BiScO3 (R3m), at 5 GPa by DFT-r2SCAN → enthalpy difference with respect to the R3c structure 46.54 meV atom⁻¹